Calculated properties

1. α-cristobalite SiO2(101) surface with 4.9 single silanol groups per nm², band of the antisymmetric W-F stretch of F bonded to W (mixed with the motion of the slab's own bonds; the higher in wavenumber of 2 such; 2 modes per cell) at the reacting site after the step O-SiMe3* + WF6 → O-WF5* + SiMe3F (earlier: SiMe3(NMe2) binds at O-H and loses NMe2 as HNMe2), cell area 1.6 nm²: rev-vdW-DF2 (remark: not checked against measurements; the product may have lower forms; less sure, as it couples to atoms that were held) infrared band strength per cell for out-of-plane polarisation 8.2 km/mol